Ti6ZnSb in Pm-3 was studied in r2SCAN, where its smallest titanium–titanium separation d_min equals 2.51 angstrom, its first-neighbor distance r(Ti–Zn) equals 2.86 angstrom and its first-neighbor distance r(Ti–Sb) equals 2.89 angstrom.
Within r2SCAN+rVV10, C12H13NO6 in P-1 is found to have a first-neighbor distance r(H–O) of 0.99 angstrom, a first-neighbor distance r(H–N) of 1.04 angstrom, a first-neighbor distance r(C–H) of 1.08 angstrom, a first-neighbor distance r(C–O) of 1.23 angstrom and a smallest carbon–carbon separation d_min of 1.39 angstrom.
Within r2SCAN+rVV10, K2SiS4 in C2/m is found to have a first-neighbor distance r(Si–S) of 2.05 angstrom, a smallest sulfur–sulfur separation d_min of 2.10 angstrom and a first-neighbor distance r(K–S) of 3.14 angstrom.
CuGeSe3 in P2_1/m was studied in r2SCAN+rVV10, where its first-neighbor distance r(Ge–Se) equals 2.36 angstrom and its first-neighbor distance r(Cu–Se) equals 2.40 angstrom.
Within r2SCAN, BaSrCa5 in C2/c is found to have a smallest calcium–calcium separation d_min of 3.66 angstrom, a first-neighbor distance r(Sr–Ca) of 3.79 angstrom and a first-neighbor distance r(Ba–Ca) of 3.89 angstrom.
Within r2SCAN+U, TiNiY2O6 in R3 is found to have a first-neighbor distance r(Ti–O) of 1.92 angstrom, a first-neighbor distance r(Ni–O) of 2.04 angstrom and a first-neighbor distance r(Y–O) of 2.21 angstrom.
Within r2SCAN, Ni4Co3Zr2 in Fmmm is found to have a smallest cobalt–cobalt separation d_min of 2.30 angstrom, a smallest nickel–nickel separation d_min of 2.35 angstrom and a first-neighbor distance r(Zr–Ni) of 2.70 angstrom.
Within r2SCAN, AuCu2Ca8 in Cm is found to have a first-neighbor distance r(Ca–Cu) of 2.92 angstrom and a first-neighbor distance r(Ca–Au) of 3.05 angstrom.
Rh6Sc2P in Fm-3m was studied in r2SCAN, where its first-neighbor distance r(Rh–P) equals 2.18 angstrom and its first-neighbor distance r(Sc–Rh) equals 2.89 angstrom.
Within r2SCAN, EuGeF6 in Fm-3m is found to have a first-neighbor distance r(Ge–F) of 1.80 angstrom and a first-neighbor distance r(Eu–F) of 2.41 angstrom.
Within r2SCAN+U, PuLi2Rb3F9 in P-3m1 is found to have a first-neighbor distance r(Li–F) of 1.91 angstrom, a first-neighbor distance r(Pu–F) of 2.15 angstrom and a first-neighbor distance r(Rb–F) of 2.76 angstrom.
Within r2SCAN, Sc3CoGa3Ge2 in P-62m is found to have a first-neighbor distance r(Co–Ga) of 2.51 angstrom, a first-neighbor distance r(Ga–Ge) of 2.60 angstrom and a first-neighbor distance r(Sc–Co) of 2.64 angstrom.
C8H18Cu2I2N2 in P2_1/c was studied in r2SCAN+rVV10, where its first-neighbor distance r(H–C) equals 1.09 angstrom, its first-neighbor distance r(N–C) equals 1.48 angstrom, its first-neighbor distance r(N–Cu) equals 2.03 angstrom and its first-neighbor distance r(Cu–I) equals 2.54 angstrom.
Within r2SCAN, PtNaRbS2 in Cmc2_1 is found to have a first-neighbor distance r(Pt–S) of 2.37 angstrom, a first-neighbor distance r(Na–S) of 2.86 angstrom and a first-neighbor distance r(Rb–S) of 3.20 angstrom.
TaAc2LiS6 in R-3 was studied in r2SCAN, where its first-neighbor distance r(Ta–S) equals 2.43 angstrom, its first-neighbor distance r(Li–S) equals 2.52 angstrom and its first-neighbor distance r(Ac–S) equals 2.96 angstrom.
Ni4MgSr in F-43m was studied in r2SCAN, where its smallest nickel–nickel separation d_min equals 2.48 angstrom, its first-neighbor distance r(Mg–Ni) equals 2.94 angstrom and its first-neighbor distance r(Sr–Ni) equals 2.94 angstrom.
Within r2SCAN+rVV10, C16H12I2 in R-3m is found to have a first-neighbor distance r(C–H) of 1.09 angstrom, a smallest carbon–carbon separation d_min of 1.45 angstrom and a first-neighbor distance r(C–I) of 2.17 angstrom.
Co4LuBaO7 in Pna2_1 was studied in r2SCAN+U, where its first-neighbor distance r(Co–O) equals 1.84 angstrom, its first-neighbor distance r(Lu–O) equals 2.19 angstrom and its first-neighbor distance r(Ba–O) equals 2.77 angstrom.
Cu2HfSn in P63/mmc was studied in r2SCAN, where its smallest copper–copper separation d_min equals 2.46 angstrom, its first-neighbor distance r(Cu–Sn) equals 2.61 angstrom and its first-neighbor distance r(Cu–Hf) equals 2.76 angstrom.
Within r2SCAN+rVV10, CeLa2Cs2S6 in C2/m is found to have a first-neighbor distance r(Ce–S) of 2.73 angstrom, a first-neighbor distance r(La–S) of 2.89 angstrom and a first-neighbor distance r(Cs–S) of 3.52 angstrom.
Bi4In2Ra3 in C2/m was studied in r2SCAN+rVV10, where its first-neighbor distance r(In–Bi) equals 2.97 angstrom and its first-neighbor distance r(Ra–Bi) equals 3.64 angstrom.
Al(OH)2Cl·2H2O in C2/c was studied in r2SCAN+rVV10, where its first-neighbor distance r(O–H) equals 0.96 angstrom, its first-neighbor distance r(Al–O) equals 1.84 angstrom and its first-neighbor distance r(H–Cl) equals 2.18 angstrom.
Ga3RhLa4 in Pmm2 was studied in r2SCAN, where its smallest gallium–gallium separation d_min equals 2.63 angstrom, its first-neighbor distance r(Rh–Ga) equals 2.68 angstrom, its first-neighbor distance r(La–Rh) equals 2.78 angstrom and its first-neighbor distance r(La–Ga) equals 3.14 angstrom.
VO(SO4)·3H2O in P21/c was studied in r2SCAN+U+rVV10, where its first-neighbor distance r(H–O) equals 0.97 angstrom, its first-neighbor distance r(S–O) equals 1.46 angstrom and its first-neighbor distance r(V–O) equals 1.58 angstrom.